With PBEsol, we obtain for Ni₂Mo₃ in No. 12 (remark: without LO-TO splitting) a top zone-centre optical mode of 281 cm^-1.
Calculations on tetrachloroplumbane in No. 121 with r²SCAN+D3(BJ) (remark: without LO-TO splitting) yield a top zone-centre optical mode of 331 cm^-1.
Calculations on VNbTiN₃ in No. 8 with PET-OMAD-S (machine-learned potential) (remark: without LO-TO splitting) yield a top zone-centre optical mode of 652 cm^-1.
With HSE06, we obtain for AgCu2Ga in P4/mmm (on the lattice of RhCu2Ga) (remark: doubtful: differences from other cells or methods may come from unequal k-meshes, smearings or other settings; without LO-TO splitting) a top zone-centre optical mode of 248 cm^-1.
Calculations on Rb2AuCuSe2 in C2/m with r²SCAN (remark: without LO-TO splitting) yield a top zone-centre optical mode of 309 cm^-1.
Calculations on Ta2TiCo9 in P-3m1 (-1.5% biaxial strain in the (0001) plane) with PBEsol (remark: without LO-TO splitting) yield a top zone-centre optical mode of 316 cm^-1.
With PET-OMAD-S (machine-learned potential), we obtain for InAlS3 in R3c (remark: without LO-TO splitting) a top zone-centre optical mode of 366 cm^-1.
Calculations on CuSb₂ in No. 58 with PET-OMAD-S (machine-learned potential) (remark: without LO-TO splitting) yield a top zone-centre optical mode of 206 cm^-1.
Calculations on PdAgO2 in Pmmm (+2% biaxial strain in the (001) plane) with BEEF-vdW (remark: without LO-TO splitting) yield a top zone-centre optical mode of 501 cm^-1.
Calculations on Ag2Al in P21/m with PET-OMAD-S (machine-learned potential) (remark: without LO-TO splitting) yield a top zone-centre optical mode of 282 cm^-1.
Calculations on MoWV₂Ta₂ in No. 99 with PET-OMat-S (machine-learned potential) (remark: without LO-TO splitting) yield a top zone-centre optical mode of 278 cm^-1.
With HISS, we obtain for ZnHg₃Y₄ in No. 123 (pressure: 8 GPa) (remark: without LO-TO splitting) a top zone-centre optical mode of 189 cm^-1.